Simulation summary

Crystal & Case & Functional & Remark & Result \\
\hline
glassy HfSiO₄ & reaction Hf-O + H2O → Hf-OH + H-O of one molecule with one Hf-O bond, search over bonds of this kind, lowest result & PBE0-D3(BJ) on r2SCAN+rVV10 geometries & barely checked against measurements; a learned potential made the glass; probably about 0.2 eV too low, to judge by coupled cluster on molecules; the search is unsure in glasses with a metal; the molecule may have easier ways to react; the attacked bond doesn't fully break & relative TS energy ΔETS (w.r.t. the gas-phase reactant and guest-free glass) -0.65 eV \\
the reaction CCHCH2O* → CCHCHO* + H* on Co(0001) & - & RPBE//rev-vdW-DF2 & not checked against measurements & reaction energy for separately adsorbed reactants and products -0.32 eV \\